Computed values

Calculations on the Mo(PF3) adsorbate on the mixed molybdenum/nitrogen termination of beta-Mo2N(001) with rev-vdW-DF2 yield a shortest bond from adsorbate P to surface Mo of 2.24 Å, a shortest bond from adsorbate F to surface Mo of 2.45 Å, a Mo-P bond length within the adsorbate of 3.13 Å and a longest F-P bond length within the adsorbate of 1.68 Å.